Calculated properties

[rev-vdW-DF2] trigonal Hf₂VSe₃Te₃ (P3m1, no. 156): density of states within about 0.2 eV of the Fermi energy = 0.447 states/eV per atom, spin polarization near the Fermi level = 53.17 %, maximum local spin moment = 1.343 μB